Calculated properties

## copper(II) tungstate (P1̄, triclinic)
r2SCAN+U results
absolute local spin moment on Cu including SOC: 0.72 μ_B